| Compound | System | Functional | Remark | E(slab with both reactants co-adsorbed) − E(slab) − ΣE(isolated molecules) [eV] |
|---|---|---|---|---|
| (101) surface of α-cristobalite SiO2 with a single-silanol density of 4.9 nm⁻² | etch step (*CH2)SiF(CH3)2 + HF(g) + NH3(g) → *CH3 + NH3(g) + SiF2(CH3)2(g) (HF breaking the last Si-C back bond, with NH3 as the proton's relay), 1.63 nm² supercell | HSE06-D3(BJ)//r2SCAN+rVV10 with a ωB97M-V cluster correction | not checked against measurements; a proton is already shared or passed in the adsorbed state | -1.42 |